r2SCAN+rVV10 gives BaAg<sub>2</sub>GeTeSe<sub>3</sub> (P1) an electron effective mass m<sub>n</sub>* (density of states) of 0.50 m_0, a N<sub>c</sub> at 300 K of 8.7e+18 cm⁻³, an energy distance from the lowest conduction band to the next of 1.89 eV, an effective mass of holes of 0.40 m_0, a hole DOS effective mass of 0.44 m_0 and a VB effective density of states at 300 K of 7.3e+18 cm⁻³.
r²SCAN gives Nb<sub>2</sub>Co<sub>3</sub>Rh<sub>3</sub> (Pmmm) a B<sub>0</sub> of 222 GPa.
r2SCAN+U gives CuCoO3 (R-3) an E(VB) − E(VB−1) in the spin channel of the valence-band maximum of 0.01 eV.
r2SCAN+U predicts that Bi2CrPaO6 (P1) has a Cr spin moment magnitude (with SOC) of 2.62 μ_B.
r²SCAN predicts that Y<sub>3</sub>Mg<sub>3</sub>Cu<sub>2</sub>Au (P-62m) has a second-order elastic constant C<sub>11</sub> of 89.8 GPa, a second-order elastic constant C<sub>12</sub> of 50.8 GPa, a second-order elastic constant C<sub>13</sub> of 59.4 GPa, a second-order elastic constant C<sub>33</sub> of 82.3 GPa and a second-order elastic constant C<sub>44</sub> of 37.3 GPa.
r2SCAN+U gives Rb3HgNi2F9 (P-3m1) a mean Rb Bader volume of 22.9 Å^3, a mean Hg Bader volume of 16.9 Å^3, a mean Ni Bader volume of 8.8 Å^3 and a mean F Bader volume of 13.6 Å^3.
r2SCAN+rVV10 gives Ti<sub>2</sub>At<sub>3</sub>Cl<sub>3</sub> (P-62m) an average Ti Bader charge of 1.64 e, an average At Bader charge of -0.43 e and an average Cl Bader charge of -0.66 e.
r²SCAN gives Li<sub>4</sub>Si<sub>2</sub>H (Cmmm) a V<sub>zz</sub>(Si) of -1.46 ×10²¹ V/m², a quadrupole asymmetry parameter for silicon of 0.50, a V<sub>zz</sub>(H) of 0.15 ×10²¹ V/m², a quadrupole asymmetry parameter for hydrogen of 0.43, a modulus of the hydrogen nuclear quadrupole coupling e²Qq/h of 0.010 MHz and a highest ν<sub>NQR</sub>(H) of 0.009 MHz.
r²SCAN predicts that Sc4Ni2CuAg (R-3m) has an unscreened intraband plasma energy of 5.22 eV, an energy of the lowest-lying plasmon of 12.69 eV, a fraction of incident sunlight absorbed by an opaque specimen of 41 %, a fraction of daylight transmitted by a 10-nm-thick film of 41 %, a hyperbolic spectral bandwidth Δ(ħω) of 0.00 eV and an absorptive part ε<sub>2</sub> of the interband dielectric function averaged from 800 to 2500 nm of 13.
HSE predicts that C14H16CuN8O10 (P-1) has a computed VBM–CBM gap of 3.70 eV.
r²SCAN gives GdAl3C3 (P63/mmc) a second-order elastic constant C<sub>11</sub> of 352 GPa, a second-order elastic constant C<sub>12</sub> of 81.8 GPa, a second-order elastic constant C<sub>13</sub> of 70.2 GPa, a second-order elastic constant C<sub>33</sub> of 332 GPa and a second-order elastic constant C<sub>44</sub> of 150 GPa.
r²SCAN predicts that Sr<sub>2</sub>Rh<sub>4</sub>ZnGa<sub>3</sub> (P-4m2) has an electron occupation of the 4p subshell per gallium atom of 2.2 and a normalized first moment of the occupied Ga 4p projected density of states about E<sub>F</sub> of -2.68 eV.